DFT results

CH3CC adsorbed on the Ir (111) facet by rev-vdW-DF2 => shortest C-Ir distance (adsorbate C, surface Ir) 1.90 Å, d_max(C-C) within the adsorbate 1.48 Å, length of the C–H bond in the adsorbed state 1.10 Å